Simulation summary

| Compound | Space group | Method | Magnetic moment [μB/atom] |
|---|---|---|---|
| TaGe | P213 | DFT-PBEsol | 0.00 |